Formula & Symmetry & System & Theory & Result \\
\hline
hexagonal platinum silver gold boride (Pt6AgAuB2) & P6/mmm & Mössbauer hyperfine parameters of 197Au & DFT-r2SCAN & quadrupole splitting (Au) 0.61 mm/s; field gradient Vzz (Au) 5.72 ×10²¹ V/m²; field gradient's asymmetry (Au) 0.00 \\
Ti$_{3}$Cu$_{2}$Au & #99 & recoil-free γ-ray resonance absorption by gold-197 & DFT-r2SCAN & quadrupole splitting (Au) -1.02 mm/s; field gradient Vzz (Au) -9.64 ×10²¹ V/m²; field gradient's asymmetry (Au) 0.00 \\
CaMgAu & #129 & recoil-free γ-ray resonance absorption by gold-197 & DFT-r2SCAN & quadrupole splitting (Au) -0.50 mm/s; field gradient Vzz (Au) -4.75 ×10²¹ V/m²; field gradient's asymmetry (Au) 0.00 \\
La2Au & Cmc21 & 197Au Mössbauer spectrum & DFT-r2SCAN & quadrupole splitting (Au) 2.04 mm/s; field gradient Vzz (Au) 18.4 ×10²¹ V/m²; field gradient's asymmetry (Au) 0.53 \\
orthorhombic Sr2NiIrAl4 intermetallic & Amm2 & Mössbauer hyperfine parameters of 193Ir & DFT-r2SCAN & quadrupole splitting (Ir) 3.52 mm/s; field gradient Vzz (Ir) 22.5 ×10²¹ V/m²; field gradient's asymmetry (Ir) 0.30 \\
Ca$_{2}$Pt$_{3}$AuSn$_{4}$ & #115 & recoil-free γ-ray resonance absorption by gold-197 & DFT-r2SCAN & quadrupole splitting (Au) 0.27 mm/s; field gradient Vzz (Au) 2.59 ×10²¹ V/m²; field gradient's asymmetry (Au) 0.00 \\
TaPdAu & Imm2 & 197Au Mössbauer spectrum & DFT-r2SCAN & quadrupole splitting (Au) 0.63 mm/s; field gradient Vzz (Au) 5.86 ×10²¹ V/m²; field gradient's asymmetry (Au) 0.26 \\
Mg$_{3}$Ir$_{2}$PdIn$_{3}$ & #189 & recoil-free γ-ray resonance absorption by iridium-193 & DFT-r2SCAN & quadrupole splitting (Ir) 0.52 mm/s; field gradient Vzz (Ir) 3.36 ×10²¹ V/m²; field gradient's asymmetry (Ir) 0.00 \\
RhPtAu$_{2}$Bi$_{6}$ & #14 & recoil-free γ-ray resonance absorption by gold-197 & r²SCAN+rVV10 & quadrupole splitting (Au) 0.80 mm/s; field gradient Vzz (Au) 6.79 ×10²¹ V/m²; field gradient's asymmetry (Au) 0.84 \\
Sc$_{2}$AuAl & #123 & recoil-free γ-ray resonance absorption by gold-197 & DFT-r2SCAN & quadrupole splitting (Au) 0.49 mm/s; field gradient Vzz (Au) 4.61 ×10²¹ V/m²; field gradient's asymmetry (Au) 0.00 \\
Co$_{2}$Rh$_{9}$Ir & #123 & recoil-free γ-ray resonance absorption by iridium-193 & DFT-r2SCAN & quadrupole splitting (Ir) -0.30 mm/s; field gradient Vzz (Ir) -1.97 ×10²¹ V/m²; field gradient's asymmetry (Ir) 0.00 \\
La$_{6}$RuIr$_{2}$Cl$_{3}$ & #12 & recoil-free γ-ray resonance absorption by iridium-193 & r²SCAN+rVV10 & quadrupole splitting (Ir) -3.40 mm/s; field gradient Vzz (Ir) -22.0 ×10²¹ V/m²; field gradient's asymmetry (Ir) 0.06 \\
IrPtZn$_{4}$Si$_{2}$ & #187 & recoil-free γ-ray resonance absorption by iridium-193 & DFT-r2SCAN & quadrupole splitting (Ir) 1.75 mm/s; field gradient Vzz (Ir) 11.4 ×10²¹ V/m²; field gradient's asymmetry (Ir) 0.00 \\